Calculated properties

Calculations on rhombohedral CaMg$_2$Au$_4$Zn (space group #166) with r2SCAN yield a color coordinate L* of 85, a CIE a* of 2, a b* value of -2 and a CIELAB chroma C* of 3. Calculations on orthorhombic YPtAl$_3$ (space group #62) with r2SCAN yield a color coordinate L* of 76, a CIE a* of 2, a b* value of 4 and a CIELAB chroma C* of 5. With r2SCAN, we obtain for Hf2AgGa3 (space group Cm) a color coordinate L* of 76, a CIE a* of 1, a b* value of 0.00 and a CIELAB chroma C* of 1. Calculations on orthorhombic La$_3$Ni$_2$Cu$_2$Si$_4$ (space group #71) with r2SCAN yield a color coordinate L* of 70, a CIE a* of 0.00, a b* value of 1 and a CIELAB chroma C* of 1. Calculations on orthorhombic Ti$_6$SiC$_4$ (space group #63) with r2SCAN yield a color coordinate L* of 76, a CIE a* of 2, a b* value of -1 and a CIELAB chroma C* of 2. With r2SCAN, we obtain for tetragonal CaIr$_4$B$_4$ (space group #137) a color coordinate L* of 77, a CIE a* of 2, a b* value of -1 and a CIELAB chroma C* of 2. With r2SCAN, we obtain for orthorhombic Sc$_2$PdCuIn$_4$ (space group #38) a color coordinate L* of 77, a CIE a* of 1, a b* value of 3 and a CIELAB chroma C* of 3. Calculations on monoclinic Mg$_3$ZnAl (space group #12) with r2SCAN yield a color coordinate L* of 93, a CIE a* of 0.00, a b* value of -1 and a CIELAB chroma C* of 1. Calculations on Mn3Rh4Sb (space group I4/mmm) with r2SCAN yield a color coordinate L* of 76, a CIE a* of -2, a b* value of 7 and a CIELAB chroma C* of 7. Calculations on HfSiSe (space group P4/nmm) with r2SCAN yield a color coordinate L* of 65, a CIE a* of -1, a b* value of -5 and a CIELAB chroma C* of 5. With r2SCAN, we obtain for monoclinic Sr$_2$IrSi$_2$ (space group #12) a color coordinate L* of 71, a CIE a* of -1, a b* value of 1 and a CIELAB chroma C* of 2. With r2SCAN, we obtain for tetragonal MnAg$_3$Au$_4$ (space group #139) a color coordinate L* of 86, a CIE a* of 2, a b* value of 15 and a CIELAB chroma C* of 15. With r2SCAN, we obtain for orthorhombic LaAgZn$_2$ (space group #62) a color coordinate L* of 82, a CIE a* of -2, a b* value of 1 and a CIELAB chroma C* of 2. With r2SCAN, we obtain for orthorhombic Sc$_2$Co$_2$Ge (space group #71) a color coordinate L* of 77, a CIE a* of -1, a b* value of 1 and a CIELAB chroma C* of 2. With r2SCAN, we obtain for Y4InSi3 (space group Pmm2) a color coordinate L* of 71, a CIE a* of 0.00, a b* value of 0.00 and a CIELAB chroma C* of 0.00. Calculations on Pt2NiAl (space group Fm-3m) with r2SCAN yield a color coordinate L* of 71, a CIE a* of 0.00, a b* value of -8 and a CIELAB chroma C* of 8.